Calculated properties

formula	symmetry	case	functional	remark	highest zone-center phonon [cm-1]
Ga7N3P3As	Imm2	-	PET-OMAD-S (machine-learned potential)	without LO-TO splitting	523
PuRu	Pm-3m	+2.4% uniaxial strain along [110]	AM05	doubtful; without LO-TO splitting	128
Ba3SrTi4O10	I4/mmm	-	DFT (r2SCAN)	without LO-TO splitting	649
Gd2Zn2Cu	C2/m	-	PET-OMat-S (machine-learned potential)	without LO-TO splitting	191
C5H5ClIAs	P21/m	at 2 GPa	HSE06+D3(BJ)	without LO-TO splitting	3234
MgPd2Ag	F-43m	-	MACE-MPA-0 (machine-learned potential)	without LO-TO splitting	221
As4Se2S3	C2/c	-	PET-MAD-S 1.6+D3(BJ) (machine-learned potential)	without LO-TO splitting	375
CuCoPtPd	Pmmm	-	PET-OMat-S (machine-learned potential)	without LO-TO splitting	220